{"formula": "aqueous cleavage of the Si-N bond of SiF3-NHSiH3 (a cluster model of silicon nitride) by water (helped by NH4⁺)", "case": "3 additional explicit water molecules, 1 M etchant, associative mechanism", "xc": "ωB97M-V/SMD//B3LYP-D4", "remark": "this method missed its lab check", "electronic complexation energy (reactant complex minus separated reactants) [kJ mol⁻¹]": -28.2, "electronic energy of TS1 (Si–O bond formation) relative to the isolated reactants [kJ mol⁻¹]": -28.5, "electronic energy change from the separated reactants to the first intermediate (adduct) [kJ mol⁻¹]": -50.4, "Eel(TS2, H transfer) − Eel(separated reactants) [kJ mol⁻¹]": -41.6, "Eel(INT2, adduct) − Eel(separated reactants) [kJ mol⁻¹]": -50.7, "electronic energy ΔE of the third TS (transfer of H) measured from the isolated reactants [kJ mol⁻¹]": -43.7}